Simulation summary

DFT-PBE run on Ca2CrN3 (#2) finished: mass density = 3.49 g/cc, energy above the convex hull of competing phases = -160 meV atom⁻¹, cohesive energy of the solid = 4.96 eV atom⁻¹
DFT-PBE run on ScAuSi (P-6m2) finished: mass density = 8.34 g/cc, energy above the convex hull of competing phases = -65 meV atom⁻¹, cohesive energy of the solid = 4.67 eV atom⁻¹, DOS(E_F) = 0.21 per eV per atom
DFT-r2SCAN run on BaBeSiO4 (#8) finished: mass density = 4.14 g/cc, energy above the convex hull of competing phases = 8 meV atom⁻¹, cohesive energy of the solid = 6.31 eV atom⁻¹
r²SCAN+rVV10 run on AgInOCl2 (#59) finished: mass density = 5.13 g/cc, energy above the convex hull of competing phases = 17 meV atom⁻¹, cohesive energy of the solid = 3.54 eV atom⁻¹
r²SCAN+U+rVV10 run on MnVO3 (P-1) finished: mass density = 4.86 g/cc
DFT-r2SCAN run on Mn3FeGaSe6 (#173) finished: mass density = 4.55 g/cc, cohesive energy of the solid = 3.66 eV atom⁻¹
r²SCAN+U run on BiNiF6 (#148) finished: mass density = 5.52 g/cc, energy above the convex hull of competing phases = 34 meV atom⁻¹, DOS(E_F) = 0.18 per eV per atom
r²SCAN+U run on FeRhO3 (P63/mmc) finished: mass density = 6.43 g/cc, energy above the convex hull of competing phases = 15 meV atom⁻¹
r²SCAN+rVV10 run on Rb6(O2)Br4 (R-3c) finished: mass density = 3.48 g/cc, energy above the convex hull of competing phases = 80 meV atom⁻¹, cohesive energy of the solid = 3.02 eV atom⁻¹
r²SCAN+rVV10 run on Rb2Te5 (#12) finished: mass density = 4.94 g/cc, energy above the convex hull of competing phases = -19 meV atom⁻¹, cohesive energy of the solid = 2.67 eV atom⁻¹
DFT-PBEsol run on BaCu2O2 (#21) finished: mass density = 5.17 g/cc
DFT-PBE run on cubic perovskite rubidium zinc fluoride (#221) finished: mass density = 4.70 g/cc, energy above the convex hull of competing phases = -15 meV atom⁻¹, cohesive energy of the solid = 3.59 eV atom⁻¹